{"formula": "SrZrPd2", "sg": "P4/mmm", "case": "-1.5% biaxial strain in the (001) plane, other dimensions held", "xc": "DFT-r2SCAN", "remark": "doubtful", "mean magnitude of the group velocity on the Fermi surface [10⁵ m/s]": 4.332}
{"formula": "Hf1 Si2 Ta1", "sg": "P4/mmm", "case": "constrained to the HfTaAl2 lattice", "xc": "SCAN", "remark": "doubtful", "mean magnitude of the group velocity on the Fermi surface [10⁵ m/s]": 5.373}
{"formula": "W1 Zn1", "sg": "P2_1/m", "xc": "DFT-PBEsol", "remark": "doubtful", "mean magnitude of the group velocity on the Fermi surface [10⁵ m/s]": 4.968}
{"formula": "LaBr2", "sg": "R3m", "case": "+1.2% biaxial strain in the (0001) plane", "xc": "r2SCAN+D3(BJ)", "mean magnitude of the group velocity on the Fermi surface [10⁵ m/s]": 1.016, "total energy per atom referenced to zero strain [meV atom⁻¹]": 1.943, "mean biaxial stress (tension positive) [GPa]": 0.670}